- rutile SnO2 [P42/mnm], In on Sn's site next to interstitial H, charge +1, spin 1/2, about C1 symmetry, nucleus: Sn with 6 O at 2.04 to 2.09 Å, 4.91 Å from the atom with the most spin: DD-PBE0 on HSE06 geometries (remark: the isotropic part lacks core polarization) isotropic ¹¹⁹Sn hyperfine coupling constant A_iso 13.3 MHz, anisotropic part (A∥ − a)/2 of the ¹¹⁹Sn hyperfine interaction -0.68 MHz